t-zirconium oxide, (100) surface, 5.4 Å thick layer; HSE03; ionization energy: 5.75 eV
Nowotny–Juza lithium zinc nitride, (110) surface, 8.7 Å thick layer; HSE06@PBE; ionization energy: 4.79 eV
rhombohedral ordered Ga₀.₂₅Al₀.₇₅As [R3m], (11-20) surface, 6.0 Å thick layer; DFT (LDA); ionization energy: 5.44 eV
trigonal SnGe₄Si [P3m1], (11-20) surface, 6.1 Å thick hydrogen-passivated film; DFT-PBEsol; ionization energy: 4.64 eV
tetragonal SrMgSe₂ [P4/mmm], (110) surface, 11.8 Å thick layer; HSE06@PBE; ionization energy: 5.09 eV
rhombohedral antimony tritelluride [R-3m], freestanding sheet, 2 layers thick; DFT (LDA); ionization energy: 4.72 eV
diamond cubic Si [Fd-3m], (110) surface, 11.5 Å film, hydrogen-capped; optB88-vdW; ionization energy: 4.94 eV
tetragonal ordered Hf₀.₅Ti₀.₅O₂ [I-4m2], (100) surface, 7.8 Å thick layer; DFT-r2SCAN; ionization energy: 7.15 eV